[r2SCAN+rVV10] TaNiS5 [Cmcm]: Im ε_inter at ħω = 3 eV = 6.7, Im ε_inter at ħω = 5 eV = 8.3
[r2SCAN+rVV10] CsRb2InAs2 [Ibam]: magnitude of e²qQ/h at the Rb site = 21.9 MHz, highest pure quadrupole resonance frequency of rubidium = 11.5 MHz, EFG V_zz (In) = -1.03 ×10²¹ V/m², In quadrupolar asymmetry parameter η_Q = 0.89, magnitude of e²qQ/h at the In site = 19.3 MHz, highest pure quadrupole resonance frequency of indium = 3.00 MHz